| Compound | Space group | Case | Functional | Remark | Result |
|---|---|---|---|---|---|
| Cu8 In3 Mg1 | No. 156 | Pb at the In position (next to 12 Cu, 3 In and 1 Mg), substituted fraction x = 1/9 | HISS | - | D(E) averaged from about 0.4 eV below to about 0.4 eV above E_F 0.169 states/eV per atom |
| Zr2Pd2Cu2GaAl | P-4m2 | neutral Ga-on-Al antisite, 32-atom cell | HSE06 | - | D(E) averaged from about 0.4 eV below to about 0.4 eV above E_F 0.301 states/eV per atom |
| Ir2 Nb1 Rh1 | No. 123 | Ta at the Nb position, dopant: Ta, 25% | PBEsol | doubtful: the k-mesh, or the interpolation on it, may be too coarse | D(E) averaged from about 0.4 eV below to about 0.4 eV above E_F 0.450 states/eV per atom |
| Ga3 Hf1 Zn3 | No. 166 | - | LDA | - | D(E) averaged from about 0.4 eV below to about 0.4 eV above E_F 0.289 states/eV per atom |
| CaPdRuGe2 | I-4m2 | - | PBEsol | - | D(E) averaged from about 0.4 eV below to about 0.4 eV above E_F 0.408 states/eV per atom |
| CrB-type yttrium monosilicide | No. 63 | - | r2SCAN+SOC | - | D(E) averaged from about 0.4 eV below to about 0.4 eV above E_F 0.495 states/eV per atom |
| Mo2 Nb1 W3 | No. 123 | neutral W vacancy (next to 4 Mo and 4 W), 24-site supercell | LDA | - | D(E) averaged from about 0.4 eV below to about 0.4 eV above E_F 0.678 states/eV per atom |
| B6 Fe5 Ni1 | No. 38 | - | r2SCAN | - | D(E) averaged from about 0.4 eV below to about 0.4 eV above E_F 0.446 states/eV per atom; spin polarization near E_F -40.00 %; highest spin magnetic moment among all atomic sites 2.115 μB |